Calculated properties

## hexagonal ZrO in P-62m, (11-20) surface
DFT (r2SCAN) results
remark: on the Zr side of (11−20), with the saddle 0.72 eV below the gas
r2SCAN E_act for surface dissociation of NH₃ (gas-phase initial state): 0.00 eV

## NbFeAl in Amm2, (100) surface
DFT (r2SCAN) results
remark: on the Nb side of (100), with the saddle 0.09 eV below the gas
r2SCAN E_act for surface dissociation of NH₃ (gas-phase initial state): 0.00 eV